First-principles data

SevenNet-l3i5 (machine-learned potential) predicts that BaCu₂BP [I4mm] has a C44 of 34.15 GPa, a ν (Hill average) of 0.306, a longitudinal sound velocity vl (polycrystalline) of 4.233 km/s, a transverse wave speed cT in a polycrystalline solid of 2.237 km/s and a Debye temperature from elastic wave velocities of 284.9 K. PET-OMat-S (machine-learned potential) predicts that Ca₂LaY [P4mm] has a C44 of 15.00 GPa, a ν (Hill average) of 0.290, a longitudinal sound velocity vl (polycrystalline) of 3.288 km/s, a transverse wave speed cT in a polycrystalline solid of 1.788 km/s and a Debye temperature from elastic wave velocities of 176.2 K. PET-OMat-S (machine-learned potential) predicts that GaIn6N2As5 [R3m] has a C44 of 22.99 GPa, a ν (Hill average) of 0.306, a Vickers hardness predicted by an empirical model of 3.868 GPa, a longitudinal sound velocity vl (polycrystalline) of 4.048 km/s, a transverse wave speed cT in a polycrystalline solid of 2.141 km/s and a Debye temperature from elastic wave velocities of 244.8 K. PET-OMat-S (machine-learned potential) gives LaPd₄Zn₂ [I4/mmm] a C44 of 23.95 GPa, a ν (Hill average) of 0.383, a longitudinal sound velocity vl (polycrystalline) of 3.947 km/s, a transverse wave speed cT in a polycrystalline solid of 1.718 km/s and a Debye temperature from elastic wave velocities of 221.9 K. MACE-MPA-0 (machine-learned potential) predicts that Al₂CTe [I4̄2d] has a C44 of 63.80 GPa, a ν (Hill average) of 0.284, a longitudinal sound velocity vl (polycrystalline) of 5.705 km/s, a transverse wave speed cT in a polycrystalline solid of 3.133 km/s and a Debye temperature from elastic wave velocities of 391.4 K. PET-MAD-S 1.6 (machine-learned potential) gives TiSn₃S₈ [R3̄m] a C44 of 26.61 GPa, a ν (Hill average) of 0.249, a longitudinal sound velocity vl (polycrystalline) of 4.602 km/s, a transverse wave speed cT in a polycrystalline solid of 2.659 km/s and a Debye temperature from elastic wave velocities of 309.6 K. PET-OMat-S (machine-learned potential) predicts that CsMg₄P₃ [P4/mmm] has a C44 of 8.48 GPa, a ν (Hill average) of 0.242, a longitudinal sound velocity vl (polycrystalline) of 4.569 km/s, a transverse wave speed cT in a polycrystalline solid of 2.665 km/s and a Debye temperature from elastic wave velocities of 298.5 K. SevenNet-0 (machine-learned potential) predicts that V₃Ta₂TiC₆ [P4mm] has a C44 of 60.61 GPa, a ν (Hill average) of 0.367, a longitudinal sound velocity vl (polycrystalline) of 6.986 km/s, a transverse wave speed cT in a polycrystalline solid of 3.203 km/s and a Debye temperature from elastic wave velocities of 498.5 K.